HSE06 predicts that the (010) surface of Y2NiGe6 (space group Amm2) (4.0 Å film) has a WF of 4.5 eV.
PBEsol+SOC predicts that the (110) surface of CsCl-type SmTl (5.5 Å film) has a magnetic moment per atom of 3.0 Bohr magnetons per atom.
HSE06 predicts that a neutral Ti vacancy (site 3 of 4) in Ti3Se5 (space group P-1) (32-atom cell) has a density of states within about 0.4 eV of the Fermi energy of 0.353 states/eV per atom.
r2SCAN gives Ca2MgPt4Al3 (space group #115) a density of states within about 0.4 eV of the Fermi energy of 0.414 states/eV per atom.
r2SCAN gives Ga6NSb2PAs2 (space group #6) a crystal density of 5.354 g/cc, a ⟨d_NN⟩ of 2.309 Å, a lattice parameter along the a axis of 6.893 Å, a length of lattice vector b of 3.963 Å, a c-axis lattice parameter of 9.728 Å and an angle between the a and c axes of the conventional cell of 90.17 deg.
HSEsol gives the (001) surface of Fe2Pd7 (space group Fmmm) (11.6 Å film) a magnetic moment per atom of 1.1 Bohr magnetons per atom.
SevenNet-0 (machine-learned potential) predicts that substitutional silver on the magnesium site (Ag(Mg)) in MgPt5P (space group #123) (1 in 4) has a substitution energy E_sub of 2.7 eV.
r2SCAN predicts that Ba2NbSnO6 (space group #225) has a reflectance at 589 nm of 9.343 %, a real part of the complex refractive index at 589 nm of 1.879, an Im(ñ) at 589 nm of 0.040, a real part of the complex refractive index at 193 nm of 1.578 and an Im(ñ) at 193 nm of 0.918.
SevenNet-0 (machine-learned potential) gives substitutional indium on the antimony site (In(Sb)) in Hf6IrSb2 (space group #157) (1 in 6) a substitution energy E_sub of 1.0 eV.
r2SCAN predicts that a neutral As interstitial in Mo4As3P (space group Pm) (32-atom cell) has a maximum host-atom displacement of 1.874 Å.
HSE06 predicts that a neutral S vacancy (next to 4 In) in MnSnIn4S8 (space group R3m) (28-atom cell, from the pure elements) (remark: not the ground state; doubtful: it includes the strain energy of another functional's geometry) has a formation enthalpy of 3.1 eV.
HSE06 gives Cd substituting for Ga (site 3 of 3) in Ga7P6As (space group R3) (1 in 14) (remark: doubtful: it includes the strain energy of another functional's geometry) a substitution energy E_sub of 2.0 eV.
rev-vdW-DF2 predicts that the (10-11) surface of La4ZnAl2 (space group #166) (4.5 Å film) has a WF of 2.7 eV.
HSE06 gives the (11-20) surface of ScCuSe2 (space group #156) (7.8 Å film) a specific surface energy of 0.5 J m-2.
HSE06 predicts that Y6PdNi (space group #26) has a computed electronic gap between occupied and empty levels of 0.000 eV.
PBEsol gives substitutional yttrium on the magnesium site (Y(Mg)) in AlB2-type MgB2 (1 in 8) a density of states within about 0.4 eV of the Fermi energy of 0.209 states/eV per atom.
PBEsol predicts that a thin (110)-oriented layer of LaY4Au5 (about 10 Å thick, with Ag for the outermost Au) (remark: doubtful) has a density of states within about 0.2 eV of the Fermi energy of 0.952 states/eV per atom.
rVV10 gives a nanosheet of TiGeTe6 (space group #12) (2 layers) a direction-averaged hole mass m_h (harmonic mean) of 0.155 m0.
LDA predicts that substitutional silicon on the platinum site (Si(Pt)) in B20 PtAl (12.5% Si) has a density of states within about 0.4 eV of the Fermi energy of 0.267 states/eV per atom.
LDA gives CuCoAl (space group P-62m) a density of states within about 0.4 eV of the Fermi energy of 0.750 states/eV per atom, a spin polarization near E_F of -29.02 % and a largest atomic spin magnetic moment of 0.825 μ_B.
PET-OMAD-S (machine-learned potential) gives Sc4Sb4SeS3 (space group #107) a volume of 21 Å³ per atom.
PBEsol predicts that the (110) surface of GdCrO4 (space group #141) (7.6 Å film) has a ⟨d_NN⟩ of 1.789 Å, a slab thickness between the outermost nuclei of 7.006 Å and a smallest interatomic separation of 1.656 Å.
HSE06 predicts that the (100) surface of La5RuSe4 (space group I4/m) (9.5 Å film) has a WF of 2.3 eV.
PBEsol predicts that the (110) surface of D03 Ta3W (space group Fm-3m) (6.9 Å film) has a WF of 4.9 eV.